First-principles data

Crystal	Symmetry	Case	Functional	Remark	Result
ZrAl3-type Pd3In	-	-2% (100) biaxial strain	DFT-PBEsol	-	lowest optical phonon frequency at Γ (imaginary shown as negative) 102.8 cm-1
BaCaS2	P63/mmc	-	DFT-HSE06	-	calculated band gap 3.02 eV
gallium niobate	Cmcm, No. 63	using the LuNbO4 cell parameters	HISS	-	calculated minimum direct band gap 5.429 eV
Ti3Mo2Pt	P4/mmm, No. 123	at a pressure of 4 GPa	DFT-HSE06	without LO-TO splitting	maximum zone-center phonon frequency (no LO-TO splitting) 306 cm-1